With SCAN, we obtain for tetragonal Na$_{2}$SbNbO$_{6}$ (P4/mmm) a mean electron mass of 0.26 m_e.